Q: What does HSE06-D3(BJ)//r2SCAN+rVV10 give for the etch step (*Si)GeF3 + H2O(g) → *SiH + GeF3(OH)(g) (H2O breaking the last Ge-Si back bond) on Si(111), with one H on each top Si atom (1.15 nm² cell) (remark: not checked against measurements)?
A: The adsorption energy before reaction (negative if bound) is -0.25 eV, the reaction energy (from the separated reactants to the separated products) is 0.66 eV, the reaction energy (from the separated reactants to the adsorbed products, before desorption) is 0.35 eV and the desorption energy of the gaseous product is 0.31 eV.

Task: estimate the r2SCAN result for a manganese-for-hafnium substitution (Mn$_{Hf}$) in polar orthorhombic HfO$_{2}$ [Pca2$_{1}$, orthorhombic].
Answer: local moment on the Mn atom (charge -1, in its PAW sphere) 3.77 μB and local moment on the Mn atom (charge -2, in its PAW sphere) 4.54 μB

Q: What does rev-vdW-DF2 give for the reaction HCOO* → CO2* + H* on Mo(111) (remark: not checked against measurements)?
A: The reaction energy (each species adsorbed separately) is -0.33 eV.

Task: estimate the r2SCAN+rVV10 result for a Si atom (bonded to N and 3 C; one of 4 alike) of gaseous bis(bis(trimethylsilyl)amido)tin (Sn(hmds)2) (free molecule).
Answer: bond length Si-N 1.74 Å, shortest bond length Si-C 1.87 Å and longest bond length Si-C 1.88 Å

Task: estimate the r2SCAN result for RuAl [Pm$\bar{3}$m, cubic] (stretched along [111] with all other stress components relaxed to a constant 4 GPa hydrostatic pressure, stress and strain in excess of their hydrostatic values) (remark: run without spin, though a magnetic state lies lower at the highest stress; past the first instability in r2SCAN).
Answer: strain enthalpy (at 15% tensile strain) 197.0 meV/atom, strain enthalpy (at 17.5% tensile strain) 246.4 meV/atom, strain enthalpy (at 20% tensile strain) 295.5 meV/atom, strain enthalpy (at 22.5% tensile strain) 343.5 meV/atom, strain enthalpy (at 25% tensile strain) 391.0 meV/atom and strain enthalpy (at 27.5% tensile strain) 438.0 meV/atom

Task: estimate the ωB97M-V//ωB97X-D3(BJ) result for the gas-phase dissociation RuMeCl2⁻ → RuMeCl⁻ + Cl (remark: not checked against measurements).
Answer: dissociation energy at 0 K 4.05 eV

Q: What does B3LYP-D4/C-PCM give for the second intermediate in the aqueous cleavage of the Zn-O bond of Zn(OH)(H2O)2-OZn(OH)(H2O)2 (a cluster model of an oxide of In, Ga, Zn or Sn, such as IGZO or ITO) by oxalic acid (3 further explicit waters, etchant at 1 mol/L, a path on which the metal first binds the new group; at this point: with the bond whole and a new group other than water on the metal)?
A: The Zn-O distance (bond to the leaving group) is 2.054 Å.

Q: What does optB88-vdW//rev-vdW-DF2 give for the bond scission of adsorbed CH$_{2}$CHCO that gives CH$_{2}$CCO* and H* on rhodium (111) (remark: not checked against measurements)?
A: The reaction energy (each species adsorbed separately) is 0.27 eV.